Computed values

Formula  Case  Functional  Remark  Result
interstitial Zn near the interface of amorphous SiO2 on amorphous InGaZnO4 (model 2)  0.7 Å into the amorphous SiO2 from interface 1, bonded to 4 O at charge +2, bonded to 4 O at charge 0  HSE06  one site in one model  net spin moment (charge state +2) 0.00 μB; length of the Zn atom's shortest bond, to O (charge state +2) 1.939 Å; intrinsic atomic orbital (IAO) charge of the Zn atom (charge state +2) 1.55 e
an O vacancy near the interface of amorphous ZrO2 on amorphous SiO2  2.7 Å into the amorphous SiO2 from interface 2, at a site bonded to 2 Si  HSE06  one site in one model  net spin moment (charge state +2) 0.00 μB; shortest distance across the vacancy, Si-Si (charge state +2) 5.46 Å
carbon interstitial near the interface of nitrided SiO2 on polar 4H-SiC surfaces  0.6 Å into the amorphous SiO2 from interface 2, the C face, (000-1), of 4H-SiC against nitrided SiO2, bonded to 2 C at charge +2, bonded to 1 C + 3 Si at charge -2  HSE06  one site in one model; its rebonding leaves an atom further out short of a bond; the defect moves or rebonds away from this site  net spin moment (charge state 0) 0.00 μB; length of the C atom's shortest bond, to Si (charge state 0) 1.792 Å; intrinsic atomic orbital (IAO) charge of the C atom (charge state 0) -1.20 e
nitrogen vacancy (V_N) in the vicinity of the Si3N4/GaN(1-100) interface  5.2 Å into the amorphous Si3N4 from interface 2, at a site bonded to 3 Si  HSE06  one site in one model; its rebonding leaves an atom further out short of a bond  net spin moment (charge state +3) 0.00 μB; shortest distance across the vacancy, Si-Si (charge state +3) 3.05 Å
N dangling bond back-bonded to two Si with F added, near the interface of Si3N4 with the polar faces of Al0.25Ga0.75N  4.6 Å into the amorphous Si3N4 from interface 2, the N face, (000-1), of Al0.25Ga0.75N against Si3N4  HSE06  one site in one model; the passivant doesn't stay bonded at the defect; the defect moves or rebonds away from this site  net spin moment (charge state -1) 1 μB; length of the F atom's shortest bond, to Si (charge state -1) 1.730 Å; intrinsic atomic orbital (IAO) charge of the F atom (charge state -1) -0.54 e; largest Hirshfeld spin of one atom, on N (charge state -1) 0.69 μB
N on O's site near the interface of Al2O3 on GaN(0001)  1.8 Å into the amorphous Al2O3 from interface 2, the N face, (000-1), of GaN against Al2O3, at a site bonded to 3 Al  HSE06  one site in one model  net spin moment (charge state +2) 1 μB; length of the N atom's shortest bond, to O (charge state +2) 1.361 Å; intrinsic atomic orbital (IAO) charge of the N atom (charge state +2) -0.32 e; largest Hirshfeld spin of one atom, on N (charge state +2) 0.63 μB
O vacancy–F complex in the interface region of SiO2 on Si(001), model no. 3  0.3 Å into the Si from interface 1  HSE06  one site in one model  net spin moment (charge state 0) 1 μB; length of the F atom's shortest bond, to Si (charge state 0) 1.607 Å; intrinsic atomic orbital (IAO) charge of the F atom (charge state 0) -0.53 e; largest Hirshfeld spin of one atom, on Si (charge state 0) 0.48 μB
one F atom on free-standing monolayer h-BN with a four-atom hole (one N and its three neighbours)  at the transition state for passing through  r²SCAN+rVV10  bonds of the sheet break open  net spin moment 1 μB
O vacancy near the interface of amorphous HfO2 on one-layer WSe2  2.0 Å into the amorphous HfO2 from interface 1, at a site bonded to 3 Hf  HSE06+D3(BJ)  one site in one model  net spin moment (charge state 0) 0.00 μB; shortest distance across the vacancy, Hf-Hf (charge state 0) 3.17 Å
an O vacancy near the interface of Al2O3 on In0.5Ga0.5As(110)  5.5 Å into the amorphous Al2O3 from interface 2, the lower (110) face of In0.5Ga0.5As against Al2O3, at a site bonded to 3 Al  HSE06  one site in one model  net spin moment (charge state 0) 0.00 μB; shortest distance across the vacancy, Al-Al (charge state 0) 2.79 Å
H interstitial close to the Ge(111)/GeO2 interface  1.2 Å into the amorphous GeO2 from interface 1, bonded to 1 O at charge +1, bonded to 1 O at charge -1  HSE06  one site in one model  net spin moment (charge state +1) 0.00 μB; length of the H atom's shortest bond, to O (charge state +1) 0.990 Å; intrinsic atomic orbital (IAO) charge of the H atom (charge state +1) 0.40 e